r²SCAN+rVV10 run on FeSb (Pmma) finished: plasma frequency = 4.18 eV, root mean square (RMS) electron velocity on the Fermi surface = 5.33 ×10⁵ m/s, ρ_0λ product = 16.8 ×10⁻¹⁶ Ω m², minimum plasma frequency = 3.43 eV, maximum Drude plasma frequency = 4.62 eV, ρλ along the most favorable axis = 13.6 ×10⁻¹⁶ Ω m²
r²SCAN+rVV10 run on GaEu₂I (P2₁/m) finished: avg. Bader vol. (Eu) = 24.5 Å^3, avg. Bader vol. (Ga) = 32.1 Å^3, avg. Bader vol. (I) = 43.1 Å^3
r²SCAN+rVV10 run on CIF₃ (Cmce) finished: EFG V_zz (C) = -2.09 ×10²¹ V/m², carbon electric field gradient (EFG) asymmetry parameter = 0.01, EFG V_zz (I) = 120 ×10²¹ V/m², iodine electric field gradient (EFG) asymmetry parameter = 0.06, magnitude of C_Q(I) = 1993 MHz, highest I NQR frequency = 598 MHz
r²SCAN run on In₂LaSr₃ (Pmc2₁) finished: elastic constant C11 = 48.8 GPa, elastic constant C12 = 16.0 GPa, elastic constant C13 = 20.7 GPa, elastic constant C22 = 52.7 GPa, elastic constant C23 = 14.0 GPa, elastic constant C33 = 31.1 GPa
r²SCAN+U run on MgCo3MnO8 (C2) finished: formation energy relative to the convex hull = 79 meV atom⁻¹, D_calc = 4.80 g/cm³
r²SCAN run on Eu2PdZn (Pmc21) finished: plasma frequency = 2.77 eV, root mean square (RMS) electron velocity on the Fermi surface = 3.58 ×10⁵ m/s, ρ_0λ product = 24.8 ×10⁻¹⁶ Ω m², minimum plasma frequency = 2.44 eV, maximum Drude plasma frequency = 3.15 eV, ρλ along the most favorable axis = 19.2 ×10⁻¹⁶ Ω m²
r²SCAN run on Ga₆Ir₄La (P6̄m2) finished: hyperbolic window width = 0.00 eV, mean imaginary part of the interband dielectric function from 800 to 2500 nm = 50
r²SCAN+rVV10 run on VRh₂Te₆ (C2/m) finished: V spin moment magnitude (with SOC) = 1.50 μ_B
r²SCAN run on Y5Rh4Cu (P4/mmm) finished: d_NN(Y–Rh) = 2.95 Å, d_NN(Y–Cu) = 3.01 Å
r²SCAN run on La3Cu4P4 (Immm) finished: phosphorus 3p occupation number per atom = 3.8, occupied P 3p band centre relative to E_F = -4.19 eV
r²SCAN run on RbZn2NpCl8 (R-3), 237Np Mössbauer spectrum finished: δ_IS (Np, rel. to NpAl₂) = 31 mm/s
r²SCAN run on Mg₃Si₂ (P4/mbm) finished: L* (CIELAB colour) = 77, redness (a*) = 0.00, CIELAB b* (+ yellow, − blue) = -1, chroma C* = 1
r²SCAN+U run on VSn₂CsF₈ (P1̄) finished: EFG V_zz (V) = -7.79 ×10²¹ V/m², vanadium electric field gradient (EFG) asymmetry parameter = 0.22, magnitude of C_Q(V) = 9.80 MHz, highest V NQR frequency = 2.09 MHz
r²SCAN run on SrIr2Al2 (I4/mmm) finished: volume per atom = 19.0 A^3/atom
r²SCAN run on YScNi2Si4 (Amm2) finished: EFG V_zz (Y) = 5.04 ×10²¹ V/m², yttrium electric field gradient (EFG) asymmetry parameter = 0.20, EFG V_zz (Sc) = 1.58 ×10²¹ V/m², scandium electric field gradient (EFG) asymmetry parameter = 0.29, magnitude of C_Q(Sc) = 8.40 MHz, highest Sc NQR frequency = 1.78 MHz
r²SCAN run on Ni₁₉Er₃B₁₀ (C2/m) finished: erbium 5d occupation number per atom = 2.2, occupied Er 5d band centre relative to E_F = -3.58 eV, nickel 3d occupation number per atom = 8.8, occupied Ni 3d band centre relative to E_F = -2.47 eV, boron 2p occupation number per atom = 2.8, occupied B 2p band centre relative to E_F = -4.68 eV